crystal	symmetry	case	method	remark	result
VMo3	Fm-3m	on the lattice of VCr3	WC	-	density of states within about 0.2 eV of the Fermi level 0.481 states/eV per atom; mean Fermi velocity 7.652 10⁵ m/s
Sr3As2	P-3m1	-	DFT (PBEsol)	-	volume 31.7 Å³ per atom
monoclinic KNaYScS₄	P2/m	-	DFT (PBEsol)	-	hole mass (harmonic mean over directions) 0.499 m_e; shear modulus (Hill average) 30.94 GPa; Young's modulus (Hill average) 77.02 GPa; Poisson's ratio (Hill average) 0.245; longitudinal speed of sound in a polycrystal 5.550 km/s
monoclinic ordered Ta₁.₅Nb₀.₅CSe₂	Cm	-	rVV10	-	bulk modulus 68 GPa
LiNi2IO6	R3	-	DFT (r2SCAN)	-	mean electron mass 0.60 electron masses
Ca2PbTe3	P-3m1	-	PET-OMAD-S (machine-learned potential)	-	elastic constant C44 32.98 GPa; Poisson's ratio (Hill average) 0.245; longitudinal speed of sound in a polycrystal 3.396 km/s; transverse speed of sound in a polycrystal 1.974 km/s; elastic Debye temperature 205.1 K
Na2Ge2O5	C2/m	on the lattice of Na2Ti2O5	DFT (r2SCAN)	doubtful: two programs disagree under PBEsol	computed band gap 1.44 eV
tetragonal PdZn₃	I4/mmm	-	DFT-LDA	-	density of states within about 0.2 eV of the Fermi level 0.212 states/eV per atom; mean Fermi velocity 10.42 10⁵ m/s; Drude plasma energy (mean over directions) 7.385 eV; Drude plasma energy (in the basal plane) 8.062 eV; Drude plasma energy (along c) 5.796 eV; resistivity times mean free path, ρλ (mean over directions) 10.27 10⁻¹⁶ Ω m²
cubic Mn₂FeGa	-	-1% (001) biaxial strain	DFT-LDA	doubtful	density of states within about 0.2 eV of the Fermi level 1.035 states/eV per atom; mean Fermi velocity 1.261 10⁵ m/s; spin polarisation near the Fermi level 85.84 %; largest spin moment on one atom 2.565 μB
hexagonal Nb₂BSb	P6₃/mmc	-	DFT (PBEsol)	-	resistivity at 300 K 21.9 μΩ cm
hexagonal ordered NbSe₀.₇₅S₀.₂₅	P-6m2	-	PET-OMAD-S (machine-learned potential)	-	elastic constant C44 112.8 GPa; highest zone-centre vibration of the computed cell 337.6 cm⁻¹; energy of mixing from NbS and NbSe in the P-6m2 structure 1.573 meV/atom; Poisson's ratio (Hill average) 0.308; longitudinal speed of sound in a polycrystal 5.532 km/s; transverse speed of sound in a polycrystal 2.916 km/s
tetragonal W₂RuNi	P4/mmm	-	DFT (r2SCAN)	-	energy of formation 0.03 eV per atom